Crystal; Symmetry; Method; Result
MgTe; R3m, #160; GGA-PBEsol; "elastic constant C33 57.08 GPa; elastic constant C44 9.91 GPa; Poisson's ratio (Hill average) 0.359; longitudinal speed of sound in a polycrystal 3.699 km/s; transverse speed of sound in a polycrystal 1.735 km/s; elastic Debye temperature 180.6 K"
AsPdY; P63mc, #186; GGA-PBEsol; "elastic constant C33 130.2 GPa; elastic constant C44 49.58 GPa; Poisson's ratio (Hill average) 0.315; longitudinal speed of sound in a polycrystal 4.753 km/s; transverse speed of sound in a polycrystal 2.469 km/s; elastic Debye temperature 306.7 K"
Cu2MgSi2Sr; P-3m1, #164; HSE06; "elastic constant C33 107.2 GPa; elastic constant C44 39.37 GPa; Poisson's ratio (Hill average) 0.221; longitudinal speed of sound in a polycrystal 5.547 km/s; transverse speed of sound in a polycrystal 3.319 km/s; elastic Debye temperature 413.4 K"
Ir2PdSi2; P-3m1, #164; HSE06; "elastic constant C33 213.0 GPa; elastic constant C44 36.15 GPa; Poisson's ratio (Hill average) 0.411; longitudinal speed of sound in a polycrystal 4.609 km/s; transverse speed of sound in a polycrystal 1.793 km/s; elastic Debye temperature 249.5 K"
Ta3Nb2Au; P4/mmm; GGA-PBEsol; "elastic constant C33 280.1 GPa; elastic constant C44 54.68 GPa; Drude plasma energy (mean over directions) 5.250 eV; Drude plasma energy (in the basal plane) 5.812 eV; Drude plasma energy (along c) 3.889 eV; resistivity times mean free path, ρλ (mean over directions) 8.864 10⁻¹⁶ Ω m²"
GaLi2S4Sc; I-4, #82; GGA-PBEsol; "elastic constant C33 56.51 GPa; elastic constant C44 19.12 GPa; Poisson's ratio (Hill average) 0.354; longitudinal speed of sound in a polycrystal 4.857 km/s; transverse speed of sound in a polycrystal 2.309 km/s; elastic Debye temperature 279.8 K"
AgAu4Ni; P4/mmm, #123; BEEF-vdW; "elastic constant C33 127.5 GPa; elastic constant C44 46.81 GPa; Poisson's ratio (Hill average) 0.388; longitudinal speed of sound in a polycrystal 3.133 km/s; transverse speed of sound in a polycrystal 1.339 km/s; elastic Debye temperature 174.1 K"
Rh3CuIn4; P4/mmm; HSE06; "elastic constant C33 185.7 GPa; elastic constant C44 67.75 GPa; Poisson's ratio (Hill average) 0.332; longitudinal speed of sound in a polycrystal 4.542 km/s; transverse speed of sound in a polycrystal 2.278 km/s; elastic Debye temperature 298.9 K"
BaAl2Si2; P-3m1; GGA-PBEsol; "elastic constant C33 112.7 GPa; elastic constant C44 27.94 GPa; Drude plasma energy (mean over directions) 2.070 eV; Drude plasma energy (in the basal plane) 2.334 eV; Drude plasma energy (along c) 1.400 eV; resistivity times mean free path, ρλ (mean over directions) 57.51 10⁻¹⁶ Ω m²"
ZrNbGe2Sb2; P4mm; rev-vdW-DF2; "elastic constant C33 215.6 GPa; elastic constant C44 76.08 GPa; Poisson's ratio (Hill average) 0.208; longitudinal speed of sound in a polycrystal 5.190 km/s; transverse speed of sound in a polycrystal 3.150 km/s; elastic Debye temperature 377.1 K"
C4HfSiTa2; P3m1, #156; HSE06; "elastic constant C33 383.2 GPa; elastic constant C44 38.38 GPa; Poisson's ratio (Hill average) 0.346; longitudinal speed of sound in a polycrystal 5.620 km/s; transverse speed of sound in a polycrystal 2.724 km/s; elastic Debye temperature 382.4 K"
CsF6ScZn; P312, #149; GGA-PBEsol; "elastic constant C33 34.83 GPa; elastic constant C44 10.73 GPa; Poisson's ratio (Hill average) 0.331; longitudinal speed of sound in a polycrystal 3.683 km/s; transverse speed of sound in a polycrystal 1.850 km/s; elastic Debye temperature 233.6 K"
Ag2Al3La; P6/mmm, #191; HSE06; "elastic constant C33 168.6 GPa; elastic constant C44 58.42 GPa; Poisson's ratio (Hill average) 0.243; longitudinal speed of sound in a polycrystal 5.076 km/s; transverse speed of sound in a polycrystal 2.958 km/s; elastic Debye temperature 360.1 K"
Al3RuSi2Y3; P-62m, #189; SG4; "elastic constant C33 192.7 GPa; elastic constant C44 102.2 GPa; Poisson's ratio (Hill average) 0.211; longitudinal speed of sound in a polycrystal 6.395 km/s; transverse speed of sound in a polycrystal 3.870 km/s; elastic Debye temperature 477.9 K"
CsF3K2; P-3m1, #164; N12; "elastic constant C33 44.57 GPa; elastic constant C44 17.58 GPa; Poisson's ratio (Hill average) 0.273; longitudinal speed of sound in a polycrystal 3.709 km/s; transverse speed of sound in a polycrystal 2.073 km/s; elastic Debye temperature 247.6 K"
As2BeCs2K2; R-3m, #166; GGA-PBEsol; "elastic constant C33 34.76 GPa; elastic constant C44 2.41 GPa; Poisson's ratio (Hill average) 0.351"
Ag5In; P-62m; GGA-PBEsol; "elastic constant C33 176.1 GPa; elastic constant C44 25.19 GPa; Poisson's ratio (Hill average) 0.379; longitudinal speed of sound in a polycrystal 3.776 km/s; transverse speed of sound in a polycrystal 1.667 km/s; elastic Debye temperature 216.5 K"
Sn2GeSe3; P3m1; r²SCAN; "elastic constant C33 26.78 GPa; elastic constant C44 22.70 GPa; Poisson's ratio (Hill average) 0.257; longitudinal speed of sound in a polycrystal 3.120 km/s; transverse speed of sound in a polycrystal 1.783 km/s; elastic Debye temperature 197.9 K"
ordered Sn0.5Ge2.5C; R3m, #160; GFN1-xTB (tight binding); "elastic constant C33 139.9 GPa; elastic constant C44 23.67 GPa; Poisson's ratio (Hill average) 0.303; longitudinal speed of sound in a polycrystal 4.344 km/s; transverse speed of sound in a polycrystal 2.309 km/s; elastic Debye temperature 286.0 K"
BaLaPd2P2; P-3m1; GGA-PBEsol; "elastic constant C33 130.1 GPa; elastic constant C44 34.47 GPa; Drude plasma energy (mean over directions) 3.462 eV; Drude plasma energy (in the basal plane) 4.213 eV; Drude plasma energy (along c) 0.685 eV; resistivity times mean free path, ρλ (mean over directions) 26.50 10⁻¹⁶ Ω m²"
Ag5Pt; P-62m, #189; GGA-PBEsol; "elastic constant C33 233.5 GPa; elastic constant C44 34.30 GPa; Drude plasma energy (mean over directions) 6.910 eV; Drude plasma energy (in the basal plane) 7.019 eV; Drude plasma energy (along c) 6.685 eV; resistivity times mean free path, ρλ (mean over directions) 10.31 10⁻¹⁶ Ω m²"
K2HgGeSe4; I-42m; GGA-PBEsol; "elastic constant C33 68.37 GPa; elastic constant C44 6.93 GPa; Poisson's ratio (Hill average) 0.293; longitudinal speed of sound in a polycrystal 2.712 km/s; transverse speed of sound in a polycrystal 1.467 km/s; elastic Debye temperature 162.5 K"
Au2BaSi2; I4/mmm, #139; vdW-DF2; "elastic constant C33 94.97 GPa; elastic constant C44 33.96 GPa; Poisson's ratio (Hill average) 0.353; longitudinal speed of sound in a polycrystal 3.213 km/s; transverse speed of sound in a polycrystal 1.533 km/s; elastic Debye temperature 177.2 K"
K3AuI2; I4/mmm; LDA; "elastic constant C33 41.06 GPa; elastic constant C44 2.99 GPa; Poisson's ratio (Hill average) 0.312; longitudinal speed of sound in a polycrystal 2.462 km/s; transverse speed of sound in a polycrystal 1.287 km/s; elastic Debye temperature 128.0 K"
SrPtSn2Si; I4mm; GGA-PBEsol; "elastic constant C33 123.6 GPa; elastic constant C44 38.97 GPa; Poisson's ratio (Hill average) 0.311; longitudinal speed of sound in a polycrystal 3.974 km/s; transverse speed of sound in a polycrystal 2.080 km/s; elastic Debye temperature 243.8 K"
C4TaTi7; R3m, #160; HSE06; "elastic constant C33 341.0 GPa; elastic constant C44 66.86 GPa; Poisson's ratio (Hill average) 0.299; longitudinal speed of sound in a polycrystal 6.669 km/s; transverse speed of sound in a polycrystal 3.568 km/s; elastic Debye temperature 501.4 K"
RbBaBi; P4/nmm; GGA-PBEsol; "elastic constant C33 26.09 GPa; elastic constant C44 4.62 GPa; Poisson's ratio (Hill average) 0.312; longitudinal speed of sound in a polycrystal 2.252 km/s; transverse speed of sound in a polycrystal 1.176 km/s; elastic Debye temperature 105.2 K"
Ag4AlInSc6; I4/mmm, #139; GGA-PBEsol; "elastic constant C33 110.9 GPa; elastic constant C44 59.19 GPa; Poisson's ratio (Hill average) 0.314; longitudinal speed of sound in a polycrystal 4.805 km/s; transverse speed of sound in a polycrystal 2.505 km/s; elastic Debye temperature 308.9 K"
AlIn3N3Sb; P3m1, #156; HISS; "elastic constant C33 185.7 GPa; elastic constant C44 37.74 GPa; Poisson's ratio (Hill average) 0.337; longitudinal speed of sound in a polycrystal 5.152 km/s; transverse speed of sound in a polycrystal 2.552 km/s; elastic Debye temperature 327.0 K"
Cu2PSe4; I-42m; GGA-PBEsol; "elastic constant C33 61.49 GPa; elastic constant C44 22.75 GPa; Poisson's ratio (Hill average) 0.343; longitudinal speed of sound in a polycrystal 3.324 km/s; transverse speed of sound in a polycrystal 1.624 km/s; elastic Debye temperature 195.1 K"
AgLi5; P-62m, #189; HSE06; "elastic constant C33 41.36 GPa; elastic constant C44 5.90 GPa; Poisson's ratio (Hill average) 0.351; longitudinal speed of sound in a polycrystal 3.635 km/s; transverse speed of sound in a polycrystal 1.741 km/s; elastic Debye temperature 222.1 K"
Al3CuNi2; P4/mmm, #123; r²SCAN; "elastic constant C33 214.5 GPa; elastic constant C44 127.5 GPa; Poisson's ratio (Hill average) 0.296"